Calculated properties

Crystal, Case, Theory, Remark, Quadrupole coupling eQVzz/h of ¹³⁷Ba [MHz], Field-gradient asymmetry η, Net spin on the atom (in its Voronoi cell) [electrons], Net d spin on the atom (in its PAW sphere) [electrons]
monoclinic hafnium(IV) oxide, "Ba_Hf–Ba_Hf complex, charge -1, spin 1/2, about C1 symmetry, nucleus: Ba with 9 O at 2.35 to 3.32 Å, part of the defect, 2.57 Å from the atom with the most spin", HSE06, this charge is never the stable one, -103, 0.85, -0.003, -0.003